Calculations on Be migration by the interstitial mechanism in TiN (Fm-3m) with r2SCAN (remark: not checked against measurements) yield an Em (3D) of 1.95 eV and a dissolution energy of Be at the rate-limiting saddle point (reference: bulk beryllium) of 5.98 eV.